Calculated properties

compound & symmetry & theory & result \\
\hline
MgHg3S4 & P3m1 & OFR2 & calculated smallest direct gap 0.179 eV \\
Ta$_2$V$_3$Fe & R-3m, #166 & DFT (PBEsol) & density of states within about 0.2 eV of the Fermi level 0.907 states/eV per atom; shear modulus (Hill average) 92.35 GPa; Young's modulus (Hill average) 244.5 GPa; elastic constant C11 341.0 GPa; elastic constant C12 154.0 GPa; elastic constant C13 183.6 GPa \\